Computed values

Calculations on the reaction AsH3(g) + Cl* → AsH2* + HCl(g) (exchange with a surface group; the molecule's H atom bonds to the surface group's Cl atom, and the rest of the molecule stays on the surface) at a surface Ga atom on otherwise adsorbate-free GaAs(110) surface (with an H-terminated As neighbour, 1.35 nm² supercell) with transition-state theory on HSE06-D3(BJ)//r2SCAN+rVV10 (remark: not checked against measurements; the barrier may be largely the molecule's release from another site; the products lie above the transition state) yield a log10 r (r in s⁻¹ per free site), from the gas phase at 1 Torr and 400 °C of -0.9, a log10 r (r in s⁻¹ per free site), from the gas phase at 1 Torr and 550 °C of -0.3, a log10 r (r in s⁻¹ per free site), from the gas phase at 1 Torr and 700 °C of 0.2, a base-10 logarithm of the rate constant (s⁻¹) at 400 °C, with the adsorbed state as the initial state of 2.0, a base-10 logarithm of the rate constant (s⁻¹) at 550 °C, with the adsorbed state as the initial state of 3.9 and a base-10 logarithm of the rate constant (s⁻¹) at 700 °C, with the adsorbed state as the initial state of 5.2.